Computed values

crystal; symmetry; system; functional; remark; result; expt.
tetragonal BeSnSb₂; I4̄2d; -; HSE06+SOC; -; "undoped Seebeck coefficient at 300 K 20 μV K⁻¹; undoped Seebeck coefficient at 600 K 11 μV K⁻¹; undoped Seebeck coefficient at 900 K 12 μV K⁻¹"; -
orthorhombic Sr₂Al₆O₁₁; Pnnm; evaluated at temperature T = 600 K; r²SCAN; -; "frequency below which phonons contribute 50% of κ_L 111 cm-1; frequency below which phonons contribute 90% of κ_L 545 cm-1"; -
BPS4; I222; electrons; r²SCAN+SOC; -; "300 K Seebeck coefficient when doped to 1e+18 carriers per cubic centimeter -563 μV K⁻¹; 300 K Seebeck coefficient when doped to 1e+19 carriers per cubic centimeter -366 μV K⁻¹; 300 K Seebeck coefficient when doped to 1e+20 carriers per cubic centimeter -175 μV K⁻¹; 300 K Seebeck coefficient when doped to 1e+21 carriers per cubic centimeter -44 μV K⁻¹"; -
Sr4MnTiO8; Cmmm; at 600 K; r²SCAN+U; -; "frequency at which the normalised accumulated lattice thermal conductivity for 100 nm crystallites reaches 50% 91 cm-1; frequency at which the normalised accumulated lattice thermal conductivity for 100 nm crystallites reaches 90% 383 cm-1"; -
HoCo2Si2; I4/mmm; -; r²SCAN; -; "ω_p (E ∥ a) 3.5 eV; Drude plasma energy ħω_p in the c direction 5.1 eV"; -
chalcopyrite ZnSnAs2; I-42d; holes; r²SCAN+SOC; The undoped crystal's own electrons and holes change the coefficient by 10 μV/K or more up to 10¹⁸ per cm³ at 600 K and up to 10¹⁹ at 900 K, and the second set's often at heavier doping and lower temperature too. Those values, of which some even have their sign reversed, hang on the gap, and on giving electrons and holes the same relaxation time. r2SCAN usually makes a gap too narrow. HSE06 gives these bands a gap of 0.71 eV; "900 K Seebeck coefficient when doped to 1e+18 carriers per cubic centimeter -72 μV K⁻¹; 900 K Seebeck coefficient when doped to 1e+19 carriers per cubic centimeter 323 μV K⁻¹; 900 K Seebeck coefficient when doped to 1e+20 carriers per cubic centimeter 240 μV K⁻¹; 900 K Seebeck coefficient when doped to 1e+21 carriers per cubic centimeter 103 μV K⁻¹"; -
Ge4TeSe3; R3m; -; r²SCAN+SOC; The undoped crystal's own electrons and holes change the coefficient by 10 μV/K or more up to 10¹⁸ per cm³ at 300 K, up to 10¹⁹ at 600 K and up to 10²⁰ at 900 K, and the second set's often at heavier doping and lower temperature too. Those values hang on the gap, and on giving electrons and holes the same relaxation time. r2SCAN usually makes a gap too narrow. HSE06 gives these bands a gap of 0.21 eV; "undoped Seebeck coefficient at 300 K -31 μV K⁻¹; undoped Seebeck coefficient at 600 K -13 μV K⁻¹; undoped Seebeck coefficient at 900 K -3 μV K⁻¹"; -
D019 trititanium aluminide; -; -; r²SCAN; -; "mean linear CTE at 300 K 8.3 ×10⁻⁶ K⁻¹; mean coefficient of linear thermal expansion from 300 to 1000 K 9.2 ×10⁻⁶ K⁻¹; full-QHA average linear expansion coefficient α at 300 K 8.5 ×10⁻⁶ K⁻¹; electronic thermal expansion coefficient α_el 0.2 ×10⁻⁶ K⁻¹; Grüneisen parameter γ at 300 K 1.29; thermal pressure coefficient at 300 K 3.0 MPa/K"; linear thermal expansion coefficient = 12 10⁻⁶/K (296 to 1273 K)